DFT results

crystal  case  functional  remark  ¹⁷O NMR quadrupolar coupling parameter C_Q [MHz]  EFG asymmetry parameter η
InGaZnO4 (amorphous)  O atom (bonded to 1 In and 2 Ga; 3.87 Å from the defect) at interstitial H (charge -1; as a hydroxyl; nearest metals Ga at 2.5 Å, Zn at 2.7 Å, In at 3.0 Å, In at 3.2 Å and Zn at 3.6 Å)  r2SCAN  such values missed their lab check; a learned potential made the glass; metals trap two of the electrons, and in HSE06 such forms are almost never as stable as charge +1; includes a lasting rearrangement of the glass  5.55  0.22